Simulation summary

ωB97M-V/SMD//B3LYP-D4 with 12 explicit outer waters and a learned potential's vibrations gives the aqueous conversion of [Pb(HPO4)(H2O)5] (pentagonal pyramidal, singlet, ligand bound by 1 phosphoryl O, protonated at phosphoryl O) to [Pb(HPO4)(H2O)3] (seesaw, singlet, ligand bound by 1 phosphoryl O, protonated at phosphoryl O) (balanced by liquid water; ligand, in any protonation state: phosphate) (remark: not checked against measurements; unsure by about 10 kJ/mol) a ΔG°(25 °C) of 8.0 kJ mol⁻¹. ωB97M-V/SMD//B3LYP-D4 with 12 explicit outer waters and a learned potential's vibrations gives the aqueous conversion of [Zr(C2H4NO2)(C2H5NO2)(OH)(H2O)3]²⁺ (pentagonal bipyramidal, singlet, ligand bound by 1 amine N and 2 carboxyl O, protonated at amine N) to [Zr(C2H5NO2)2(OH)2(H2O)3]²⁺ (dodecahedral, singlet, ligand bound by 3 carboxyl O, protonated at amine N ×2) (balanced by liquid water; ligand, in any protonation state: glycinate) (remark: not checked against measurements; unsure by about 10 kJ/mol) a ΔG°(25 °C) of 20.0 kJ mol⁻¹. ωB97M-V/SMD//B3LYP-D4 with 12 explicit outer waters and a learned potential's vibrations gives the aqueous conversion of [Sn(C6H6O7)(H2O)2] (square pyramidal, singlet, ligand bound by 1 alcohol OH and 2 carboxyl O, protonated at carboxyl O and coordinated alcohol O) to [Sn(C6H6O7)(H2O)2] (seesaw, singlet, ligand bound by 1 alcohol O and 1 carboxyl O, protonated at carboxyl O ×2) (ligand, in any protonation state: citrate) (remark: not checked against measurements; unsure by about 10 kJ/mol) a ΔG°(25 °C) of 10.0 kJ mol⁻¹. PBE0-D3(BJ)/SMD//B3LYP-D4 with no outer waters predicts that the aqueous conversion of [Te(C2HO4)(OH)3] (seesaw, singlet, ligand bound by 1 carboxyl O, protonated at carboxyl O) to [Te(C2O4)(OH)2] (seesaw, singlet, ligand bound by 2 carboxyl O) (balanced by liquid water; ligand, in any protonation state: oxalate) (remark: not checked against measurements) has a ΔG°(25 °C) of 3.8 kJ mol⁻¹.